NiPt (space group Pm-3m) was studied in PBEsol (remark: doubtful: it includes the strain energy of another functional's geometry), where its energy per atom referenced to the P2 structure equals 45.99 meV atom⁻¹.